Computed values

Task: estimate the Stillinger-Weber (force field) result for Cd2HgS4Zn [R3m, no. 160].
Answer: atomic volume 23.5 A^3/atom

Q: What does SCAN+rVV10 give for Li2ZnGeTe4 [I-4]?
A: The atomic volume is 29.3 A^3/atom.